optB88-vdW//rev-vdW-DF2 predicts that the vanadium boride V3B4 (space group Immm, No. 71) (remark: not checked against measurements) has a harmonic free energy of formation at 200 °C of -0.762 eV/atom, a harmonic free energy of formation at 300 °C of -0.756 eV/atom and a harmonic free energy of formation at 400 °C of -0.751 eV/atom.
RPBE//rev-vdW-DF2 predicts that marcasite-type RuP2 (space group Pnnm, No. 58) (remark: not checked against measurements) has a harmonic free energy of formation at 200 °C (from solid Ru and black phosphorus) of -0.580 eV/atom, a harmonic free energy of formation at 300 °C (from solid Ru and black phosphorus) of -0.574 eV/atom and a harmonic free energy of formation at 400 °C (from solid Ru and black phosphorus) of -0.568 eV/atom.